zinc monoselenide (ZnSe), substitutional N on the Se site, 1E20 defects/cc, defect charge -1, free-carrier scattering off | r²SCAN + T-matrix and Boltzmann transport (remark: this method missed its lab check on dopants that give free carriers; the defect's scattering is probably a little low) | average rate of phonon scattering by defects at 0.5 THz 0.032 ns⁻¹ | average rate of phonon scattering by defects at 1 THz 0.77 ns⁻¹ | average rate of phonon scattering by defects at 1.5 THz 5.6 ns⁻¹ | average rate of phonon scattering by defects at 2 THz 30 ns⁻¹ | average rate of phonon scattering by defects at 3 THz 100 ns⁻¹
Nb2N in P-31m, Cd migration by the vacancy mechanism, on Nb's site, paired with a vacancy of Nb | PBEsol on r²SCAN geometries (remark: not checked against measurements; activation energies built on it missed their lab check) | migration barrier within the (001) plane 3.44 eV | upper limit on the migration energy for diffusion in all three dimensions 3.81 eV | highest saddle-point energy for solute jumps, relative to the most stable solute–vacancy pair 0.92 eV
CH3OH* → CH3O* + H* on Ru(0001) already carrying 2.9 × 10¹⁴ CH2CHCH2/cm², periodic surface cell of 1.02 square nanometres | RPBE//rev-vdW-DF2 (remark: any barrier to entering the layer is left out) | transition-state level on the energy profile, with the gas-phase reactant as zero 0.97 eV
monoclinic zirconium(IV) oxide, O monovacancy neighboring substitutional Si on the Zr site, charge -1, spin 1/2, on the O site with 3 Zr at a mean 2.09 Å, about C1 symmetry, nucleus: O with 1 Si at 1.69 Å and 2 Zr at 2.10 to 2.22 Å, 1.69 Å from the atom with the most spin | HSE06 | ¹⁷O isotropic hyperfine coupling constant -27.3 MHz | A_dip(¹⁷O) (A∥ = A_iso + 2A_dip) -6.11 MHz | ¹⁷O quadrupole coupling constant -2.95 MHz | quadrupolar asymmetry parameter η_Q 0.69 | net spin within the atom's Voronoi cell 0.038 electrons | s-orbital spin population in the atom's PAW sphere 0.003 electrons
otherwise H-covered Si(001)-2×1, band of the rock of BH2 bonded to two Si (one mode per cell) at the reacting site after the step BH3(g) → BH2* + H* (at neighbouring atoms of two dimers in one row (bare Si and bare Si)), 2.4 nm² cell | PBEsol (remark: not checked against measurements; the product may have lower forms) | IR intensity per cell from the dynamic dipole normal to the surface 0.0 km/mol
gallium mononitride (GaN), substitutional Mo on the Ga site, charge +1, spin 1, about C3v symmetry, nucleus: Ga with 4 N at 1.93 to 1.99 Å, 3.17 Å from the atom with the most spin, mean of 3 alike | HSE06 (remark: the isotropic part lacks core polarization) | principal value of A(⁶⁹Ga) closest to zero 46.3 MHz | ⁶⁹Ga principal hyperfine coupling constant (second largest in magnitude) 46.8 MHz | ⁶⁹Ga principal hyperfine coupling constant (largest in magnitude) 54.4 MHz
Ag/Cu(100) (single adatom, 1.5% biaxial compression) | RPBE (remark: the same calculation in r2SCAN+rVV10 missed its lab check on metal adatoms) | energy of adsorption from the free atom (negative for stable adsorption) -1.889 eV
the aqueous cleavage of the Si-H bond of SiF3-H by HF2⁻ with NH4⁺, 3 further explicit waters, etchant at 1 mol/L, its parts already together, associative path | DLPNO-CCSD(T)/CBS//B3LYP-D4 plus ωB97M-V/SMD solvation (remark: this method missed its lab check) | Gibbs free energy of the reactant complex relative to the separated reactants at 25 °C 37.0 kJ mol⁻¹ | Gibbs free energy of the first intermediate (adduct) relative to the separated reactants at 25 °C 21.6 kJ mol⁻¹ | G_rel(TS2) at 25 °C (Si–F bond making, isolated reactants = 0) 28.8 kJ mol⁻¹ | ΔG(IM2) relative to isolated reactants (adduct, T = 25 °C) 8.6 kJ mol⁻¹ | G(INT3, adduct) − G(separated reactants) at 25 °C -16.5 kJ mol⁻¹ | free energy of the fourth TS referenced to the isolated reactants, Si-F forming, H transferred, T = 25 °C 10.4 kJ mol⁻¹
clean Ir(111), band of the Ir-O stretch of O bonded to Ir and Ru (2 modes per cell) at the reacting site after the step RuO4 → RuO3* + O*, slab model with a cell area of 1.0 nm² | rev-vdW-DF2 (remark: not checked against measurements; the product may have lower forms) | IR intensity per cell from the dynamic dipole normal to the surface 2.8 km/mol
cleavage of the Si-H bond of Si(OSiH3)2(SiH3)-H by H2O with H3PO4 assistance in water (model of the native oxide of Si), 3 additional explicit water molecules, 1 M etchant, associative mechanism | ωB97M-V/C-PCM//B3LYP-D4 (remark: this method missed its lab check; the change with temperature is unreliable) | per-bond log10 TST rate (rate in s⁻¹) for 1 M etchant at T = 80 °C -4.8 | per-bond log10 TST rate (rate in s⁻¹) for 1 M etchant at T = 160 °C -3.7
a-In–Ga–Zn–O with cation ratio In:Ga:Zn = 2:1:2, O atom (bonded to 2 In, 1 Ga and 1 Zn at 1.90 to 2.39 Å), pristine, quenched model 5 | LAK on r²SCAN geometries (remark: such values missed their lab check; a learned potential made the glass) | nuclear quadrupole coupling constant C_Q of ¹⁷O -2.83 MHz
a-Si3N4 (NH2 areal density = 4.3 nm⁻², NH areal density = 4.3 nm⁻²), etch step (*N)2SiF2 + HF(g) → (*N)SiF3 + *NH (HF breaking the Si-N back bond; once the site has reacted with 1 HF), cleavage of the 1.72 Å bond of the Si initially coordinated by F at 1.59 and 1.60 Å and N at 1.72 and 1.73 Å, cell area 1.16 nm² | r²SCAN+rVV10 (remark: one patch of a glass that a learned potential made; one site of one small amorphous model; the surface is metastable, as it has a lower form) | Hirshfeld partial charge on the reacting silicon in the transition state 0.55 e | Hirshfeld partial charge on the reacting fluorine in the transition state -0.27 e | Hirshfeld partial charge on the reacting hydrogen in the transition state 0.09 e
clean Ta(110), reaction Et* + H* → C2H6 (ligand's removal by adsorbed hydrogen; following C2H6 → Et* + H*), 1.23 nm² simulation cell | r²SCAN+rVV10 | R(H-C) in the transition-state geometry, new bond 1.32 angstrom | length of the shortest of 3 scissile H–Ta bonds in the TS geometry 2.08 angstrom | TS bond length r(H–Ta), longest of 3 bonds broken in the reaction 3.64 angstrom | length of the shortest of 4 scissile C–Ta bonds in the TS geometry 2.43 angstrom | TS bond length r(C–Ta), longest of 4 bonds broken in the reaction 3.54 angstrom | lower-bound estimate of the transition structure's imaginary frequency 666 1/cm
one O2 molecule on suspended single-layer hexagonal BN with a 10-atom vacancy of two fused hexagonal rings, each of the 8 rim atoms bearing one H, inequivalent top and bottom sides of the relaxed defect, top assigned to one of them by convention | RPBE-D3(0) on r²SCAN+rVV10 geometries (remark: r2SCAN+rVV10 missed its lab check on the few such cases measured; the molecule can also react with the sheet) | adsorption energy in the physisorption well on the upper side, negative if bound -0.118 eV
SiH2CH3–H bond-breaking step SiH3CH3* → SiH2CH3* + H* on Si-terminated CoSi2(111) with 3.4 acac nm⁻² preadsorbed, 1.49 nm² cell, acac: acetylacetonate | optB88-vdW//rev-vdW-DF2 (remark: the same calculation in rev-vdW-DF2 missed its lab check on clean surfaces' barriers; the layer has a lower arrangement that the search missed; the clean surface's cell may differ in width) | change in transition-state energy from the clean surface, with both energies relative to the gas 0.82 eV
C on Si's site with added H near the interface of nitrided SiO2 on 4H-SiC(11-20), 6.8 Å into the 4H-SiC from interface 1 | r²SCAN (remark: one site in one model; the passivant doesn't stay bonded at the defect; the same calculation in HSE06 missed its lab check) | thermodynamic charge-state transition energy (+1/0) measured from the valence band top of 4H-SiC 1.12 eV | thermodynamic charge-state transition energy (0/-1) measured from the valence band top of 4H-SiC 2.25 eV